Computed values

Task: estimate the DFT (PBEsol) result for ordered SrZr0.5Ti0.5O3 (P4/mmm).
Answer: atomic volume 13.0 Å^3/atom